A 2D form of CBiO3 (R-3m, No. 166) (1 layer) was studied in HISS, where its electron affinity equals 2.49 eV.
Within optB88-vdW, a film with its surfaces parallel to the (101) planes of CaCl2 (calcium dichloride) (about 14 Å thick, with I for the outermost Cl) is found to have an electron affinity of 2.74 eV.